Crystal	Symmetry	System	Functional	Lowest optical-branch frequency at the BZ center (negative for an imaginary mode) [cm⁻¹]
Na2Li2Cd2Se3S	#5	-	PET-MAD-S 1.6 (machine-learned potential)	-53.80
CdAlSbSe	#160	(0001)-plane biaxial strain: -2%	MACE-MPA-0+D3(BJ) (machine-learned potential)	34.62
BaHfP2	#166	-	HSE06	83.09
SeTe2	P1	-	LDA	52.50
ordered InSe0.75S0.25	#160	at 1 GPa	rVV10	23.55
Cs2Cd2SPo2	#12	+1% uniaxial deformation along [001]	r2SCAN	32.96
Zr2Si	#140	cell parameters taken from Zr2Ge	PET-MAD-S 1.6 (machine-learned potential)	136.7
Li2ScGaSe4	I-4	-	MACE-MPA-0 (machine-learned potential)	63.07